formula & case & theory & remark & reverse barrier (from the adsorbed products) [eV] \\
\hline
Si(110), with one F on each top Si atom & etch step (*Si)SiF3 + H2O(g) → *SiH + SiF3(OH)(g) (H2O breaking the last Si-Si back bond; once the site has reacted with 2 F2), 1.25 nm² cell & RPBE//r2SCAN+rVV10 & r2SCAN+rVV10 missed its lab check on barriers; may include the relief of strain in an etched pit & 4.32 \\